{"compound": "Ba3Al2Si2H4", "space_group": "R-3m, no. 166", "method": "r2SCAN+rVV10", "density [g/cm³]": 3.79, "energy above competing phases [meV/atom]": 31, "cohesive energy [eV/atom]": 3.57}
{"compound": "SrAg2Si2", "space_group": "I4/mmm, no. 139", "system": "(101) facet", "method": "PBE", "work function [eV]": 2.56}
{"compound": "TcPd9CAs", "space_group": "Pmmm, no. 47", "method": "r2SCAN", "formation energy [eV per atom]": -0.01}
{"compound": "Ni3Te2", "space_group": "P2_1/m, no. 11", "method": "r2SCAN", "net magnetic moment [μB per atom]": 0.00}
{"compound": "In2TiO5", "space_group": "Pnma, no. 62", "system": "ion: Cr3+, site: In", "method": "NEVPT2", "energy of Cr³⁺'s ⁴T2 band [eV]": 1.85, "energy of Cr³⁺'s ⁴T1(F) band [eV]": 2.89}
{"compound": "Pd3Au/Pd(111) system at a strain of +0.5% and a temperature of 250 °C", "method": "VASP (RPBE)", "lowest exchange energy with the second layer [eV]": 0.36, "CO adsorption energy [eV]": -1.61, "M-CO stretch of atop CO [cm⁻¹]": 434, "C-O stretch of atop CO [cm⁻¹]": 2066}
{"compound": "Ru2B4H", "space_group": "P-6m2, no. 187", "system": "no spin", "method": "r2SCAN", "formation energy [eV per atom]": -0.04}
{"compound": "Sc2O2S", "space_group": "P63/mmc", "method": "evGW0", "theoretical band gap [eV]": 4.20}
{"compound": "Gd2CBr", "space_group": "R-3m, no. 166", "method": "r2SCAN", "formation energy [eV per atom]": -1.11}
{"compound": "CeN", "space_group": "Fm-3m", "method": "PBE", "density [g/cm³]": 7.93, "energy above competing phases [meV/atom]": -288, "cohesive energy [eV/atom]": 6.29, "states at Fermi level [per eV per atom]": 1.24, "experimental value": "density = 7.89 g/cm³, cohesive energy = 293 kcal/mol (six-coordinate structure)"}
{"compound": "PbMgZrF8", "space_group": "C2/c, no. 15", "method": "r2SCAN", "formation energy [eV per atom]": -3.58}
{"compound": "RbCu2Si", "space_group": "P63/mmc", "method": "r2SCAN", "density [g/cm³]": 4.36, "energy above competing phases [meV/atom]": 24, "cohesive energy [eV/atom]": 3.36, "states at Fermi level [per eV per atom]": 0.46}